Calculated properties

compound & case & functional & remark & result \\
\hline
isolated neutral Br–Cd atom pair & lowest electronic state found, relative to the separate atoms & scalar-relativistic CCSD(T) & not checked against measurements & interaction energy (1.6 Å apart) 13.62 eV; interaction energy (1.8 Å apart) 4.687 eV; interaction energy (2 Å apart) 0.694 eV; interaction energy (2.2 Å apart) -0.935 eV; interaction energy (2.4 Å apart) -1.437 eV \\
an isolated pair of neutral Na and Fe atoms & lowest electronic state found, relative to the separate atoms & scalar-relativistic MP2 & not checked against measurements & interaction energy (1.6 Å apart) 4.006 eV; interaction energy (1.8 Å apart) 1.644 eV; interaction energy (2 Å apart) 0.453 eV; interaction energy (2.2 Å apart) -0.146 eV; interaction energy (2.4 Å apart) -0.398 eV \\
isolated neutral Mg–Hg atom pair & lowest electronic state found, relative to the separate atoms & scalar-relativistic MP2 & not checked against measurements & interaction energy (2 Å apart) 3.060 eV; interaction energy (2.2 Å apart) 1.508 eV; interaction energy (2.4 Å apart) 0.720 eV; interaction energy (2.6 Å apart) 0.322 eV; interaction energy (2.8 Å apart) 0.121 eV; interaction energy (3 Å apart) 0.021 eV \\
an isolated pair of neutral K and Ag atoms & lowest electronic state found, relative to the separate atoms & scalar-relativistic PBE0 & not checked against measurements & interaction energy (0.6 Å apart) 925.2 eV; interaction energy (0.7 Å apart) 542.5 eV; interaction energy (0.8 Å apart) 319.9 eV; interaction energy (0.9 Å apart) 195.9 eV; interaction energy (1 Å apart) 124.8 eV; interaction energy (1.1 Å apart) 81.68 eV \\
an isolated pair of neutral Lu and Hf atoms & lowest electronic state found, relative to the separate atoms & scalar-relativistic r2SCAN & not checked against measurements; lacks spin-orbit coupling, which matters here & interaction energy (1.1 Å apart) 153.6 eV; interaction energy (1.2 Å apart) 95.29 eV; interaction energy (1.3 Å apart) 59.80 eV; interaction energy (1.4 Å apart) 37.86 eV; interaction energy (1.5 Å apart) 23.89 eV; interaction energy (1.6 Å apart) 14.92 eV \\
an isolated pair of neutral Mn and Xe atoms & lowest electronic state found, relative to the separate atoms & scalar-relativistic CCSD(T) & not checked against measurements & interaction energy (1.6 Å apart) 17.99 eV; interaction energy (1.8 Å apart) 9.177 eV; interaction energy (2 Å apart) 4.924 eV; interaction energy (2.2 Å apart) 2.805 eV; interaction energy (2.4 Å apart) 1.688 eV; interaction energy (2.6 Å apart) 1.052 eV \\
an isolated pair of neutral P and Ru atoms & lowest electronic state found, relative to the separate atoms & scalar-relativistic ωB97M-V & not checked against measurements & interaction energy (0.2 Å apart) 11792.9 eV; interaction energy (0.25 Å apart) 7223.6 eV; interaction energy (0.3 Å apart) 4751.0 eV; interaction energy (0.35 Å apart) 3310.3 eV; interaction energy (0.4 Å apart) 2348.5 eV; interaction energy (0.45 Å apart) 1674.8 eV \\
an isolated pair of neutral As and Br atoms & lowest electronic state found, relative to the separate atoms & scalar-relativistic CCSD(T) & not checked against measurements & interaction energy (0.6 Å apart) 1053.8 eV; interaction energy (0.7 Å apart) 582.2 eV; interaction energy (0.8 Å apart) 339.0 eV; interaction energy (0.9 Å apart) 209.3 eV; interaction energy (1 Å apart) 134.7 eV; interaction energy (1.1 Å apart) 88.49 eV \\
isolated neutral Fe–Ag atom pair & lowest electronic state found, relative to the separate atoms & scalar-relativistic PBE0 & not checked against measurements & interaction energy (0.7 Å apart) 568.0 eV; interaction energy (0.8 Å apart) 331.6 eV; interaction energy (0.9 Å apart) 203.1 eV; interaction energy (1 Å apart) 128.7 eV; interaction energy (1.1 Å apart) 83.25 eV; interaction energy (1.2 Å apart) 53.86 eV \\
isolated neutral C–Cr atom pair & lowest electronic state found, relative to the separate atoms & scalar-relativistic Hartree-Fock & not checked against measurements & interaction energy (1.4 Å apart) 3.090 eV \\
isolated neutral Si–Ni atom pair & lowest electronic state found, relative to the separate atoms & scalar-relativistic LDA & not checked against measurements & interaction energy (0.5 Å apart) 761.4 eV; interaction energy (0.6 Å apart) 438.1 eV; interaction energy (0.7 Å apart) 258.1 eV; interaction energy (0.8 Å apart) 147.0 eV; interaction energy (0.9 Å apart) 83.80 eV; interaction energy (1 Å apart) 48.65 eV \\
isolated neutral P–Au atom pair & lowest electronic state found, relative to the separate atoms & scalar-relativistic LDA & not checked against measurements & interaction energy (0.6 Å apart) 929.4 eV; interaction energy (0.7 Å apart) 551.6 eV; interaction energy (0.8 Å apart) 338.8 eV; interaction energy (0.9 Å apart) 207.8 eV; interaction energy (1 Å apart) 127.3 eV; interaction energy (1.1 Å apart) 77.88 eV \\